Computed values

When a Ga atom (with a share of the trapped electrons; neighbours O at 1.87, 1.90 and 1.98 Å; nearest metal In at 2.66 Å; 1.6 Å from the defect) at an O vacancy (charge 0; the missing O was bonded to 1 In and 2 Ga; nearest metals Ga at 1.6 Å, In at 1.9 Å, Ga at 2.4 Å, Zn at 2.8 Å and In at 3.6 Å) in non-crystalline In–Ga–Zn oxide with [In]:[Ga]:[Zn] = 1:2:1 is calculated with r2SCAN (remark: such values missed their lab check; a learned potential made the glass), the quadrupole coupling C_Q of ⁷¹Ga is 21.7 MHz and the field-gradient asymmetry η is 0.72.

When a free-standing (010) film of 2 cation layers cut from polar orthorhombic (Pca21) Hf0.5Zr0.5O2 (polar axis c, Hf and Zr in alternate planes, with 2 × (O replaced by 2 F) on each face per 27 Å² cell) is calculated with r2SCAN+rVV10 (remark: not checked against measurements; the bare film is only metastable; it may have no barrier to the lower form; only metastable), the change in ionisation energy from the bare film (from the bulk band edge, mean of both faces) is 2.69 eV.

When the Ge-B pair (GeSi–BSi) in alpha-quartz SiO<sub>2</sub> (P3<sub>2</sub>21, no. 154) (spin magnetic moments of 2 and 1 μB in charge states +1 and 0, respectively, metastable in charge state 0) is calculated with HSE06, the transition level above valence band (+1/0) is 0.33 eV and the transition level below conduction band (+1/0) is 7.49 eV.

When the etch step (*GeH)(*Si)2SiH + H(g) → (*Si)2SiH2 + *GeH• (H• breaking the Si-Ge dimer bond, from the Si side) on Si0.5Ge0.5(100)-(2×1), with one H on each dimer atom (at a site with one Si that starts bonded to H at 1.49, Si at 2.35, Si at 2.36 and Ge at 2.46 Å, whose 2.46 Å bond breaks, 1.22 nm² cell) is calculated with r2SCAN+rVV10 (remark: this method missed its lab check on barriers; for an etchant aimed at that atom, though a free one may go elsewhere; no saddle was found; one random arrangement of the alloy; semilocal DFT tends to lower or remove radicals' barriers), the activation barrier (from the start of the path) is 0.00 eV.

When Ba on Hf's site next to Ti on Hf's site in monoclinic HfO2 (P21/c) (charge -3, spin 1/2, about C1 symmetry, nucleus: O with 3 Hf at 2.13 to 2.23 Å and 1 Ti at 2.24 Å, 2.24 Å from the atom with the most spin) is calculated with HSE06, the principal ¹⁷O hyperfine value (smallest in size) is 0.03 MHz, the principal ¹⁷O hyperfine value (middle in size) is -0.47 MHz, the principal ¹⁷O hyperfine value (largest in size) is -6.13 MHz and the core-polarization part of the isotropic ¹⁷O hyperfine coupling is 0.51 MHz.

We ran PBE0-D3(BJ)/SMD//B3LYP-D4 on the aqueous cleavage of the Sn-O bond of Sn(OH)3-OSn(OH)2CH3 (a cluster model of a tin-oxo resist) by HF with H3O⁺ (via initial addition of the incoming ligand to the metal, 1 M etchant as a preformed complex, 3 added explicit waters) (remark: this method missed its lab check; includes the metal's uptake of water; the metal may hold too few waters; forms with a further bridge, which can be much lower, were left out) and found that its Gibbs energy of the first transition state relative to the separated reactants (Sn-F forms and H transfer, 25 °C) is -35.4 kJ/mol, its Gibbs energy of the intermediate relative to the separated reactants (with the bond whole and a new group other than water on the metal, 25 °C) is -100.7 kJ/mol, its Gibbs energy of the second transition state relative to the separated reactants (Sn-O breaks, 25 °C) is -63.8 kJ/mol and its Gibbs energy of the product complex relative to the separated reactants (25 °C) is -80.1 kJ/mol.

When a 6-atom Sn cluster adsorbed on H-passivated Si(100)-2×1, one H bonded to every dimer atom (most favorable adsorption geometry found, cluster unreacted with the surface) is calculated with rev-vdW-DF2 (remark: the same calculation in r2SCAN+rVV10 missed its lab check; the intact adatom is only metastable; rests on an intact structure that is metastable against reacting with the surface), the energy to detach one atom as an isolated adatom is 2.48 eV.

We ran r2SCAN on diffusion of the interstitial Cu along the Σ13 (31-40) twin boundary in WC-type TaN (remark: not checked against measurements) and found that its migration barrier (along [0001]) is 2.30 eV and its migration barrier (along [5-720]) is 8.11 eV.